{"formula": "clean InAs(001) β2(2×4)", "case": "reaction H2S(g) → SH* + H* (dissociative adsorption; SH goes to the In atom and H to the As atom) at a threefold atom at the trench's edge and the dimer atom that it bears (bare In and bare As), surface cell area 2.96 nm²", "xc": "HSE06-D3(BJ)//r2SCAN+rVV10", "remark": "not checked against measurements", "adsorption energy before reaction (negative if bound) [eV]": -0.75, "reaction energy relative to the separated reactants [eV]": -1.02}
{"formula": "β-Si3N4(10-10) with 4.5 NH2/nm² and 4.5 NH/nm²", "case": "band of the symmetric N-C stretch of CH3 bonded to N (3 modes per cell) at the reacting site after the step N-H* + Hf(NMe2)4 → N-Hf(NMe2)3* + HNMe2, 1.3 nm² supercell", "xc": "rev-vdW-DF2", "remark": "such values missed their lab check in r2SCAN+rVV10; the product may have lower forms", "ω_harm (intensity-weighted mean) [cm^-1]": 948}
{"formula": "zinc-blende gallium phosphide", "sg": "F-43m, no. 216", "case": "tantalum replacing gallium, charge +2, atom: P with 1 Ta at 2.39 Å and 3 Ga at 2.44 Å, 2.4 Å from the defect", "xc": "r2SCAN ΔSCF", "remark": "such values missed their lab check, which had only other elements; one k-point can split like atoms by about 0.3 eV", "change in phosphorus 2p binding energy from its perfect-crystal value [eV]": 0.66, "initial-state P 2p binding-energy shift with respect to the pristine crystal [eV]": 0.69, "core-hole screening component of the phosphorus 2p XPS chemical shift vs. the defect-free crystal [eV]": -0.03}
{"formula": "non-crystalline In–Ga–Zn oxide with [In]:[Ga]:[Zn] = 1:4:1", "case": "O atom (bonded to 1 In, 1 Ga and 1 Zn; 2.71 Å from the defect) at interstitial H (charge -1; as H on metal; nearest metals Zn at 1.8 Å, In at 1.9 Å, Ga at 2.9 Å, Zn at 2.9 Å and In at 3.1 Å)", "xc": "HSE06 on r2SCAN geometries", "remark": "such values missed their lab check; a learned potential made the glass; usually not the lowest form at this charge", "C_Q(¹⁷O) [MHz]": 5.15}
{"formula": "lone zinc adatom on monolayer MoSe2", "xc": "HSE06//r2SCAN+rVV10", "remark": "the same calculation in r2SCAN+rVV10 missed its lab check on barriers", "lowest hopping diffusion barrier [eV]": 0.006}
{"formula": "gas-phase oxidative addition Rh(MeCp) + CH3CH2I → Rh(C2H5)(MeCp)I", "xc": "ωB97X-D3(BJ)", "Hirshfeld charge at the Rh center of the product [e]": 0.32}
{"formula": "acetylacetone (enol) adsorbed on Ge(111), with one H on each top Ge atom", "case": "associative (non-dissociative) adsorption at 0.80 nm⁻²", "xc": "r2SCAN+rVV10", "shortest non-bonded adsorbate C to surface H distance [angstrom]": 2.72}
{"formula": "Mo thermal ALD on Mo(111) (precursor: Mo(C6H5C2H5)2, reactant: H2)", "case": "doses: 10 Pa for 2 s then 100 Pa for 10 s, with 5 s purges, PhEt: ethylbenzene", "xc": "a mean-field microkinetic model on rev-vdW-DF2 (worse than guessing on published processes)", "remark": "this model missed its lab check; the precursor already loosens a ligand as it lands; the model has no sink for the precursor's carbon, so any that stays limits growth; no growth of Mo, with solid C favoured; that may be false, as this functional puts deposition too far uphill; a gap in growth may be false, as a full layer can jam in the model", "net number of Mo atoms deposited per unit area per cycle at 300 °C [atoms/nm²]": 0.00, "net number of Mo atoms deposited per unit area per cycle at 400 °C [atoms/nm²]": 0.00}
{"formula": "bare (010) surface of NiSi (space group Pnma, b < a and b < c)", "case": "surface Ni atom (bonded to 4 Si, and to 2 C of the adsorbate; 0.1 Å above the adsorbate-free surface's top heavy atom) beside intact adsorbed CoCp2, coverage 0.89 × 10¹⁴ cm⁻²", "xc": "r2SCAN ΔSCF on r2SCAN+rVV10 geometries", "remark": "its lab check passed, but had no case like this; the thin slab distorts; the surface is metastable, as it has a lower form; partly dissociated, with a bond stretched by over 18%; its calibration, in a metal, may not carry over; a bond of the surface opens", "EB(Ni 2p3/2) (EF = 0, calibrated to one experimental line) [eV]": 852.97}
{"formula": "bare Rh(111) surface", "case": "N atom (in C6H18N3Si; bonded to 2 C and Si) of reacted SiH(NMe2)3 (split into C6H18N3Si (on Rh) and H (on Rh)), coverage 1.01 × 10¹⁴ cm⁻²", "xc": "PBEsol ΔSCF on r2SCAN+rVV10 geometries", "remark": "not checked against measurements; other products may be lower; the hole is probably overscreened in this small cell", "ΔBE(N 1s) vs. N bonded to 2 C and Si in SiH(NMe2)3(g) (adsorbate-free surface work function added) [eV]": -0.17}
{"formula": "the reaction Si3H8* → SiH3SiH2* + SiH3* on Si-terminated TaSi2(10-12) precovered with 7.9 CH3 per nm²", "case": "1.53 nm² cell", "xc": "harmonic transition-state theory on RPBE//rev-vdW-DF2", "remark": "the layer has a lower arrangement that the search missed; the surface itself rearranges; counts from the reactant's rearranged layer; the top may be too high, as its layer is in a higher form than the reactant's; any barrier to entering the layer is left out; further bonds break past the saddle", "log10 of the probability of reaction per impinging gas molecule at 300 °C, provided the layer does not block it": -28.6}
{"formula": "bare rutile-phase TiO2(110) slab", "case": "ligand transfer O* + COF2 → O-COF* + F*, which hands F to a top Ti atom (originally bonded to 5 O), surface unit cell of 1.15 nm²", "xc": "RPBE//r2SCAN+rVV10", "remark": "not checked against measurements; sensitive to the slab's thickness", "adsorption energy before reaction (negative if bound) [eV]": 0.00, "reaction energy from the separated reactants to the product [eV]": -1.28}